{"formula": "hydroxylated α-Al₂O₃(0001) slab bearing 15.3 bridging OH per square nanometer of surface", "case": "band of the O-H stretch of hydrogen-bonded OH bonded to two Al (one mode per cell) at the reacting site before the step O-H* + O-HfCl3* → (O)2HfCl2* + HCl (earlier: HfCl4 binds at O-H and loses Cl as HCl), lateral cell size 1.4 nm²", "xc": "PBEsol", "remark": "not checked against measurements", "surface-normal component of the infrared intensity per cell [km/mol]": 8.0}
{"formula": "β-Si₃N₄(0001) with surface densities of 6.0 nm⁻² for NH₂ and 6.0 nm⁻² for NH", "case": "band of the antisymmetric N-H stretch of weakly hydrogen-bonded NH2 bonded to Si (4 modes per cell) at the reacting site after the step N-H* + MoF6 → N-MoF5* + HF, lateral cell size 1.5 nm²", "xc": "PBEsol", "remark": "not checked against measurements; the product may have lower forms; rough, from few k-points", "IIR per cell (in-plane, x + y) [km/mol]": 410}
{"formula": "otherwise H-passivated (110) surface of Si", "case": "band of the Si-H stretch of SiH bonded to three Si (3 modes per cell) at the reacting site after the step AsH3(g) → AsH2* + H* (at two bonded surface atoms (bare Si and bare Si)), lateral cell size 1.3 nm²", "xc": "PBEsol", "remark": "not checked against measurements; the product may have lower forms; rough, from few k-points", "IIR per cell (in-plane, x + y) [km/mol]": 150}
{"formula": "α-cristobalite SiO2(101) with 4.9 single silanols per nm²", "case": "band of the antisymmetric deformation of CH3 bonded to Si (2 modes per cell) at the reacting site after the step O-H* + SiMe2(NMe2)2 → O-SiMe(NMe2)2* + CH4, 1.6 nm² cell", "xc": "PBEsol", "remark": "not checked against measurements; the product may have lower forms; rough, from few k-points", "IIR per cell (in-plane, x + y) [km/mol]": 2.8}
{"formula": "OH/H-terminated Ge(100)-(2×1) (one of each per dimer, all OH on the same side of the dimer row)", "case": "band of the bend of OH bonded to Ge (the lower in wavenumber of 2 such; one mode per cell) at the reacting site after the step O-H* + Hf(NEtMe)4 → O-Hf(NEtMe)3* + HNEtMe, lateral cell size 1.3 nm²", "xc": "PBEsol", "remark": "not checked against measurements; the product may have lower forms", "surface-normal component of the infrared intensity per cell [km/mol]": 19}
{"formula": "clean Si0.5Ge0.5(001)-2×1", "case": "band of the antisymmetric Si-H stretch of SiH3 bonded to Si (one mode per cell) at the reacting site after the step SiH4(g) → SiH3* + H* (at the two atoms of one dimer (bare Si and bare Si)), 2.5 nm² cell", "xc": "PBEsol", "remark": "not checked against measurements; the product may have lower forms", "surface-normal component of the infrared intensity per cell [km/mol]": 1.3}
{"formula": "bare monoclinic HfO2(-111)", "case": "band of the C-H stretch of CH3 bonded to N (the 3rd highest in wavenumber of 3 such; one mode per cell) at the reacting site after the step SiMe3(NMe2) → SiMe3* + NMe2*, 1.3 nm² cell", "xc": "rev-vdW-DF2", "remark": "not checked against measurements; the product may have lower forms", "surface-normal component of the infrared intensity per cell [km/mol]": 8.2}
{"formula": "AlN(101̄0) passivated with one OH group on every outermost Al and one H atom on every outermost N", "case": "band of the bend of NH bonded to three Al (10 modes per cell), lateral cell size 0.9 nm²", "xc": "rev-vdW-DF2", "remark": "not checked against measurements", "surface-normal component of the infrared intensity per cell [km/mol]": 15}
{"formula": "diamond(111) with 1 ML of H (one on each surface C atom)", "case": "band of the C-H stretch of CH bonded to three C (one mode per cell) at the reacting site before the step C-H* + HfCl4 → C-HfCl3* + HCl, lateral cell size 0.9 nm²", "xc": "PBEsol", "remark": "not checked against measurements; rough, from few k-points", "IIR per cell (in-plane, x + y) [km/mol]": 0.0}